First-principles data

Calculations on CH2OH adsorbed on the Ru(10-15) surface at an ethylbenzene precoverage of 1.8 nm⁻² (1.69 nm² cell, PhEt: ethylbenzene) with optB88-vdW//rev-vdW-DF2 (remark: the same calculation in rev-vdW-DF2 missed its lab check on clean surfaces; the clean surface's cell may differ in width) yield an adsorption energy difference from the bare surface (positive if weaker) of 0.45 eV.
Calculations on MoO2Br2(ads) on NH-precovered Mo(110) with a NH areal density of 7.1 × 10^14 cm⁻² (1.12 nm² surface supercell) with rev-vdW-DF2 (remark: this method missed its lab check on clean surfaces; the layer rearranges into a higher form than its reference, and a lower one may exist; it may split as it lands; the layer has a lower arrangement that the search missed; the search may have missed a lower arrangement of the layer) yield an adsorption energy difference from the bare surface (positive if weaker) of 0.62 eV.
Calculations on Rh(acac)2 adsorbed on B-precovered Rh(111) (23.5 B/nm²) (1.57 nm² cell, acac: acetylacetonate) with RPBE//rev-vdW-DF2 (remark: the same calculation in rev-vdW-DF2 missed its lab check on clean surfaces; the surface itself rearranges; the layer rearranges into a higher form than its reference, and a lower one may exist; the layer has a lower arrangement that the search missed; the search may have missed a lower arrangement of the layer; it binds differently on the clean surface) yield an adsorption energy difference from the bare surface (positive if weaker) of -2.14 eV.
With rev-vdW-DF2, we obtain for Ir(MeCp)(chd) adsorbed on Ir(111) precovered with 5.6 CO per nm² (1.61 nm² cell, chd: 1,3-cyclohexadiene) (remark: this method missed its lab check on clean surfaces; includes a transfer of charge that depends on the cell, and is probably overstated; it binds differently on the clean surface) an adsorption energy difference from the bare surface (positive if weaker) of 0.23 eV.